Computed values

formula  space group  case  functional  result  experiment
lanthanum lutetium oxide (LaLuO₃)  P2₁/m  (001) in-plane biaxial strain of +1%  PBEsol  cell parameter a 5.807 Å; unit-cell parameter b 3.747 Å; c-axis lattice parameter 6.479 Å; density 8.527 g/cm³; mean nearest-neighbour (NN) spacing 2.217 Å; distance from oxygen to the closest atom in its first coordination shell 2.159 Å  -
Ge₂Si₅C₅  Cm  -  r2SCAN+D3(BJ)  cell parameter a 14.96 Å; unit-cell parameter b 2.967 Å; c-axis lattice parameter 9.974 Å; density 3.151 g/cm³; mean nearest-neighbour (NN) spacing 1.829 Å; ∠(a, c) of the conventional cell 124.6 degrees  -
Ba3Ir2CrO9  P63/mmc  -  PBE+U  cell parameter a 5.769 Å; c-axis lattice parameter 14.42 Å  -
Eu2CdSe3  Pnma  -  PBE+U  cell parameter a 9.172 Å; unit-cell parameter b 4.310 Å; c-axis lattice parameter 17.50 Å  -
ordered Hf₀.₂₅Zr₀.₇₅O₂  P-4m2  (001) in-plane biaxial strain of +1.5%  PBE  cell parameter a 3.671 Å; c-axis lattice parameter 10.48 Å; density 6.819 g/cm³; mean nearest-neighbour (NN) spacing 2.091 Å; distance from oxygen to the closest atom in its first coordination shell 2.088 Å; maximum distance from O to its first-shell neighbors 2.093 Å  -
Ta₂W₂Mo  Fmm2  -0.8% uniaxial deformation along [001]  PBEsol  cell parameter a 3.184 Å; unit-cell parameter b 4.575 Å; c-axis lattice parameter 22.35 Å; density 16.84 g/cm³; mean nearest-neighbour (NN) spacing 2.711 Å; distance from tantalum to the closest atom in its first coordination shell 2.739 Å  -
RuCo₂PdSi₈  Pmmm  external pressure of 8 GPa  PBEsol  cell parameter a 3.710 Å; unit-cell parameter b 5.769 Å; c-axis lattice parameter 7.400 Å; density 5.768 g/cm³; mean nearest-neighbour (NN) spacing 2.290 Å; distance from silicon to the closest atom in its first coordination shell 2.247 Å  -
Ba2HfZrO6  P4/mmm  -  PBEsol  cell parameter a 5.903 Å; c-axis lattice parameter 4.174 Å; density 7.312 g/cm³; mean nearest-neighbour (NN) spacing 2.259 Å  -
Fe₃GaB  Pm-3m  ferromagnetic  PBEsol  cell parameter a 3.776 Å; density 7.654 g/cm³; mean nearest-neighbour (NN) spacing 2.044 Å  -
ordered SrZr₀.₅Hf₀.₅O₃  Amm2  external pressure of 6 GPa  PBE  cell parameter a 8.214 Å; unit-cell parameter b 5.807 Å; c-axis lattice parameter 5.818 Å; density 6.473 g/cm³; mean nearest-neighbour (NN) spacing 2.181 Å; distance from oxygen to the closest atom in its first coordination shell 2.033 Å  -
Na₆AsPO₈  P23  -  r2SCAN  cell parameter a 5.957 Å; density 2.921 g/cm³; mean nearest-neighbour (NN) spacing 1.876 Å; distance from arsenic to the closest atom in its first coordination shell 1.702 Å; maximum distance from As to its first-shell neighbors 1.702 Å  -
GaAl₄BN₆  Cm  external pressure of 3 GPa  PBE  cell parameter a 11.21 Å; unit-cell parameter b 3.050 Å; c-axis lattice parameter 7.178 Å; density 3.815 g/cm³; mean nearest-neighbour (NN) spacing 1.789 Å  -
MnCoPtPd  Pmm2  -  PBE  cell parameter a 2.750 Å; unit-cell parameter b 3.700 Å; c-axis lattice parameter 5.485 Å; density 12.36 g/cm³; mean nearest-neighbour (NN) spacing 2.670 Å; distance from manganese to the closest atom in its first coordination shell 2.691 Å  -
Hf₂Ti₂CrC₅  R-3m  -  PBEsol  cell parameter a 3.101 Å; c-axis lattice parameter 37.61 Å; density 8.984 g/cm³; mean nearest-neighbour (NN) spacing 2.162 Å; distance from carbon to the closest atom in its first coordination shell 2.088 Å; maximum distance from C to its first-shell neighbors 2.255 Å  -
Ga2TeSe  Fmmm  +1% biaxial strain in the (001) plane  PBE  cell parameter a 6.629 Å; unit-cell parameter b 11.44 Å; c-axis lattice parameter 11.37 Å; density 5.328 g/cm³; mean nearest-neighbour (NN) spacing 2.736 Å; distance from gallium to the closest atom in its first coordination shell 2.478 Å  -
LaRu₄P₁₂  Im-3  (111) in-plane biaxial strain of -2.4%  r2SCAN  cell parameter a 7.991 Å; density 5.961 g/cm³; mean nearest-neighbour (NN) spacing 2.321 Å; distance from phosphorus to the closest atom in its first coordination shell 2.257 Å; maximum distance from P to its first-shell neighbors 2.363 Å; εzz (z normal to the (111) plane) 1.500 %  LaRu4P12 (filled skutterudite, Im-3): a = 8.06 Å (high-pressure synthesis)